First-principles data

With r²SCAN, we obtain for rhombohedral Ti₇V₁₆SiO₅₆ (R3̄) a ΔEf of -2.73 eV/atom.

Calculations on tetragonal BaAgInSn₂ (I4̄m2) with r²SCAN yield a ΔEf of -0.43 eV/atom.

With r²SCAN, we obtain for rhombohedral Sr₂FePdO₆ (R3̄) a ΔEf of -1.92 eV/atom.

Calculations on tetragonal TbNb₂Al₄ (I4/mmm) with r²SCAN yield a ΔEf of -0.48 eV/atom.

Calculations on triclinic Rb₇Na₄Ce₄SnF₂₄ (P1) with r2SCAN+U yield a ΔEf of -3.43 eV/atom.

With r²SCAN, we obtain for trigonal Ba₃ZnNb₂O₉ (P3̄m1) a ΔEf of -3.02 eV/atom.

Calculations on Nb7Ga24Pb (P4/mmm) with r²SCAN yield a ΔEf of -0.19 eV/atom.

With r²SCAN, we obtain for AgRuTe4 (P2/m) a ΔEf of -0.12 eV/atom.

Calculations on Cs2NbSCl5 (I4mm) with r2SCAN+rVV10 yield a ΔEf of -1.93 eV/atom.

In experiments on ScS (Fm-3m), the formation enthalpy is -413 kJ/mol (NaCl type, 298 K). Calculations on rock-salt ScS (Fm-3m) with r2SCAN+rVV10 yield a ΔEf of -2.15 eV/atom.

With r²SCAN, we obtain for Ba2MgSeO6 (Fm-3m) a ΔEf of -2.25 eV/atom.

Calculations on trigonal Pd₈Ge₃ (P3̄) with r²SCAN yield a ΔEf of -0.46 eV/atom.

With r²SCAN, we obtain for tetragonal VBe₈Sn₇As₁₆ (I4̄) a ΔEf of -0.22 eV/atom.

With HSEsol, we obtain for orthorhombic MgCd₃Te₄ (Amm2) a ΔEf of -0.66 eV/atom.

Calculations on CaMg3Cd12Te16 (I-43m) with HSEsol yield a ΔEf of -0.69 eV/atom.

Measurements on Mo5Si3 (I4/mcm) find a formation enthalpy of -280.3 kJ/mol. With PBEsol, we obtain for tetragonal Mo5Si3 (I4/mcm) a ΔEf of -0.46 eV/atom.

With r²SCAN, we obtain for tetragonal Zn₂GeSiAs₄ (I4̄) a ΔEf of -0.25 eV/atom.

With r²SCAN, we obtain for rhombohedral Pd₁₂PtCu₆ (R3̄) a ΔEf of -0.07 eV/atom.

Calculations on Nb36B23S (Pmm2) (no spin) with r²SCAN yield a ΔEf of -0.71 eV/atom.

Calculations on orthorhombic LiSr₂Ga₇ (C222) with r²SCAN yield a ΔEf of -0.50 eV/atom.

With BEEF-vdW, we obtain for orthorhombic Ca₂Ga₃ (Fdd2) a ΔEf of -0.46 eV/atom.

Calculations on tetragonal AgIn₃As₂Te₂ (P4̄m2) with HSE06+D3 yield a ΔEf of -0.28 eV/atom.

With r²SCAN, we obtain for monoclinic LiW₁₁Mo₄ (Pm) (NM calculation) a ΔEf of 0.12 eV/atom.

Calculations on monoclinic La₃BCCl₃ (P2₁/m) with r²SCAN yield a ΔEf of -1.72 eV/atom.

With PBEsol, we obtain for tetragonal Ti₂NbSi₂ (P4/mbm) a ΔEf of -0.82 eV/atom.

Calculations on trigonal AlSiTe₃ (P3̄1m) with r2SCAN+D4 yield a ΔEf of -0.33 eV/atom.

Calculations on monoclinic Y₂PtGa (P2₁/m) with r²SCAN yield a ΔEf of -1.03 eV/atom.

Calculations on cubic Hf₆Cu₇Zn₁₆ (Fm3̄m) with r2SCAN+rVV10 yield a ΔEf of -0.24 eV/atom.

With r²SCAN, we obtain for Sc3Mg3Pt2 (P4/mmm) a ΔEf of -0.68 eV/atom.

Calculations on tetragonal CaHg₂ZnTe₄ (I4̄) with r2SCAN+rVV10 yield a ΔEf of -0.57 eV/atom.

Calculations on tetragonal TaNb₂Mo₂ (I4/mmm) with r²SCAN yield a ΔEf of -0.15 eV/atom.

Calculations on ZrV2C (Cmmm) with r2SCAN+rVV10 yield a ΔEf of -0.38 eV/atom.